{"compound": "Sb2Sr2CdFe2O8", "space_group": "I4/mmm", "method": "r2SCAN+rVV10", "net magnetization [μ_B/atom]": 0.47}
{"compound": "hexagonal Co3Cu5", "space_group": "#187", "system": "same cell size and shape as Cu5Al3", "method": "DFT (PBE)", "net magnetization [μ_B/atom]": 0.65}
{"compound": "monoclinic Mn3Pb2V3", "space_group": "#6", "system": "same cell size and shape as V3Mn3Sn2", "method": "DFT (PBEsol)", "net magnetization [μ_B/atom]": 0.43}
{"compound": "CrTiCN", "space_group": "R3m", "system": "-3% biaxial strain in the (0001) plane, other dimensions held", "method": "DFT (PBEsol)", "remark": "doubtful", "net magnetization [μ_B/atom]": 0.15}
{"compound": "rhombohedral CuMg6S7", "space_group": "#166", "method": "DFT (PBE)", "net magnetization [μ_B/atom]": 0.06}
{"compound": "monoclinic IMnPZn", "space_group": "#8", "system": "+2.25% equibiaxial strain in (010)", "method": "DFT (PBEsol)", "net magnetization [μ_B/atom]": 0.00}
{"compound": "monoclinic FeNi3", "space_group": "#12", "system": "(001) biaxial strain, ε∥ = +1%, ε⊥ = 0", "method": "revPBE", "net magnetization [μ_B/atom]": 1.19, "expt.": "unstrained FeNi3 (Cu3Au type, Pm-3m): saturation moment per atom 1.2 μB (0 K, ordered state)"}
{"compound": "monoclinic AsFeGaMn", "space_group": "#4", "method": "DFT-LDA", "net magnetization [μ_B/atom]": 0.77}